Computed values

RuNiSi4 (P4/mmm); PBEsol; bulk modulus 171 GPa
AlB2N3 (I-4m2); PBEsol; volume 7.3 Å³/atom
SrCd2As2 (P-3m1), (0001) surface, 7.3 Å film; HSEsol; ionization energy 4.58 eV
Cd3ZnSSe3 (Cm), (010) surface, 10.4 Å film; HSE06; calculated smallest direct gap 2.552 eV